Computed values

crystal	symmetry	case	experiment	theory	calculated E_gap [eV]
NiInO3	#146	-	-	DFT (r2SCAN)	0.4
Be12CON6	#148	-	-	hybrid DFT (HSE06)	5.3
Sr2CaF6	#71	-	-	hybrid DFT (HSE06)	9.1
BaIr2Al9	#191	spin polarisation off	-	DFT (r2SCAN)	0.0
Si41C39	#8	-	-	DD-r²SCANH	3.1
KCa4Y3ZrSb3Se4Cl	#129	-	-	DFT (LDA)	0.0
CsCl-type CsI	Pm-3m	-	band gap 6.2 eV	hybrid DFT (HSE06)	5.0
ScInSe2	P63/mmc	start: r²SCAN	-	GW (G₀W₀@r²SCAN)	0.8
Na8Mg9Al6SiP16	#1	-	-	HSEsol	2.3
BaAg2GeSeS3	#8	-	-	hybrid DFT (HSE06)	1.5
Cs6Pb5InBr18	P-1	-	-	HSEsol	1.1
SrMgHf2S6	#12	-	-	hybrid DFT (HSE06)	2.6